Calculated properties

r²SCAN+rVV10 run on Al(OH)2I·2H2O (No. 15) finished: average atomic basin volume of aluminum from Bader analysis = 3.1 Å³, average atomic basin volume of oxygen from Bader analysis = 16.7 Å³, average atomic basin volume of hydrogen from Bader analysis = 2.4 Å³, average atomic basin volume of iodine from Bader analysis = 55.8 Å³
r2SCAN run on LiNb8O10 (I41/amd) finished: volume = 12 Å³ per atom
HSE06 run on PbPtF6 (No. 166) finished: calculated bandgap energy = 3.9 eV
r2SCAN run on Ta3Nb4Mo (No. 123) finished: DOS at E_F with SOC = 1.21 per eV per atom
r2SCAN run on CuFeAlS4 (No. 91) finished: plasma frequency = 0.34 eV, root mean square (RMS) electron velocity on the Fermi surface = 1.24 ×10⁵ m/s, ρ_0 × λ = 587 ×10⁻¹⁶ Ω m², min. plasma freq. = 0.32 eV, ω_p,max = 0.38 eV, ρλ product along the best axis = 476 ×10⁻¹⁶ Ω m²
r2SCAN run on Ta3SbS8 (No. 186) finished: shortest Ta–S bond length = 2.39 Å, shortest Sb–S bond length = 2.55 Å
r²SCAN+rVV10 run on FrICl6 (No. 166) finished: bulk elastic modulus = 14 GPa
r2SCAN run on Sc2CAs (P63/mmc) finished: wavelength of the reflectance dip = 600 nm, reflectivity at the dip wavelength = 45 %
r2SCAN run on TaV2C2 (R-3m) finished: shear modulus = 136 GPa, elastic modulus (E) = 347 GPa, transverse contraction ratio = 0.27, density ρ = 9.21 g/cm3, bulk modulus of elasticity = 252 GPa, universal anisotropy factor A_U = 0.66
r²SCAN+U shifted to the HSE06 gap run on Li2Tl2NiF6 (No. 166) finished: static index of refraction (electronic only) = 1.73, optical permittivity ε_opt = 2.99, 589 nm refractive index = 1.76, birefringence Δn at long wavelengths = 0.031, Δn at 589 nm = 0.034, Abbe value = 33
r²SCAN + SOC run on chopinite trimagnesium phosphate (No. 14) finished: r²SCAN bandgap including SOC = 6.17 eV
r2SCAN run on ScHfAg (No. 63) finished: plasma frequency = 3.18 eV, root mean square (RMS) electron velocity on the Fermi surface = 3.17 ×10⁵ m/s, ρ_0 × λ = 17.0 ×10⁻¹⁶ Ω m², min. plasma freq. = 2.32 eV, ω_p,max = 3.57 eV, ρλ product along the best axis = 13.0 ×10⁻¹⁶ Ω m²
r2SCAN run on Rb3Li2AgF9 (No. 164) finished: resistivity–mean free path product along the worst axis = 416 ×10⁻¹⁶ Ω m², transport spin polarization P_t = 100 %
r2SCAN run on Au14GeSb (No. 38) finished: mean Bader charge on gold atoms = -0.07 e, mean Bader charge on germanium atoms = 0.38 e, mean Bader charge on antimony atoms = 0.56 e
r²SCAN+rVV10 run on Fr2NaYbAt6 (No. 225) finished: volume = 48 Å³ per atom
r²SCAN shifted to the HSE06 gap run on Y3NiAlS7 (P63) finished: real part of the refractive index at 589 nm with the electric field perpendicular to c = 2.55, refractive index n in the crystallographic c direction at λ = 589 nm = 2.61
r2SCAN run on Co2AuSi4 (No. 166) finished: bulk elastic modulus = 162 GPa
r2SCAN run on Au8Zn2Ga (No. 12) finished: resistivity–mean free path product along the worst axis = 14.2 ×10⁻¹⁶ Ω m²
r²SCAN+rVV10 run on C11H12ClFN2O2 (No. 2) finished: formation energy from the elements = -0.3 eV/atom
r2SCAN run on ThSc4Mg3 (No. 123) finished: formation energy from the elements = 0.0 eV/atom
r²SCAN+rVV10 run on Cs2MgS2 (Ibam) finished: formation energy from the elements = -1.5 eV/atom
r2SCAN run on Zr4C2BiP (No. 187) finished: lightness (L*) = 78, CIELAB a* = -1, b* coordinate in CIELAB colour space = 14, CIELAB chroma C* = 14
r²SCAN+U+rVV10 run on AgNiCl4 (P2/m) finished: net magnetic moment μ = 0.0 μ_B/atom
r2SCAN run on Rh4IrPt3 (No. 12) finished: electronic DOS at the Fermi energy = 1.37 per eV per atom
r2SCAN run on La3Cu2In3 (No. 189) finished: plasma frequency = 3.16 eV, root mean square (RMS) electron velocity on the Fermi surface = 4.27 ×10⁵ m/s, ρ_0 × λ = 21.6 ×10⁻¹⁶ Ω m², min. plasma freq. = 2.43 eV, ω_p,max = 4.27 eV, ρλ product along the best axis = 11.8 ×10⁻¹⁶ Ω m²
r2SCAN run on RaY2F8 (No. 12) finished: calculated lowest direct bandgap including spin-orbit interaction = 8.02 eV
r2SCAN run on CaLaNi2Pt6B2 (No. 65) finished: shortest Pt–B bond length = 2.20 Å, shortest Ni–Pt bond length = 2.57 Å, shortest Ca–Ni bond length = 3.10 Å, shortest La–B bond length = 3.12 Å
r2SCAN run on CuAg4Au4 (No. 139) finished: 450 nm reflectance = 49 %, 550 nm reflectance = 75 %, 633 nm reflectance = 91 %, 650 nm reflectance = 92 %
r²SCAN shifted to the HSE06 gap run on Na7US6 (R3) finished: calculated E_onset − E_g = 0.41 eV, direct absorption onset at α = 10 μm⁻¹ = 3.34 eV, α at 589 nm (direct transitions only) = 0.00 per μm, ideal solar conversion efficiency of a 0.5 micron thick PV cell without phonon-assisted absorption = 3.1 %
r2SCAN run on Chevrel phase LiMo6S8 finished: 4d orbital population per Mo atom (occupied states) = 5.2, molybdenum 4d band centre (filled states only, Fermi level at zero) = -2.83 eV, 3p orbital population per S atom (occupied states) = 4.5, sulfur 3p band centre (filled states only, Fermi level at zero) = -3.91 eV
r²SCAN+U run on Sr3Fe2RuO9 (P-3m1) finished: electronic DOS at the Fermi energy = 0.070 per eV per atom
r2SCAN run on KBiHgF6 (P-31c) finished: E above hull = 91 meV/atom, cohesive energy of the solid = 3.30 eV/atom, density ρ = 5.44 g/cm3, spin-orbit-corrected formation energy per atom = -2.238 eV/atom